Q: What does r2SCAN+rVV10 give for the reaction HfCl4 → HfCl3* + Cl* at a full inhibitor layer of iodoethane (bound by EtI → C2H5* + I*; 2.7 per nm²), less one molecule per cell, on bare Cu(111) (1.48 nm² cell)?
A: The Bader charge on the reacting Cu atom in the transition state is 0.12 e, the Bader charge on the reacting Hf atom in the transition state is 2.19 e and the Bader charge on the reacting Cl atom in the transition state is -0.59 e.